1. kotulskite (PdTe) (P63/mmc), compare: mixture: LDA against the same mixture relaxed again energy in LDA above the mixture of its competing phases 4 meV per atom
2. Cu2In2Se3S (C2): derived from HSE06, and from the study of doping limits (r2SCAN, against HSE06's band edges) span between the two doping limits 1.26 eV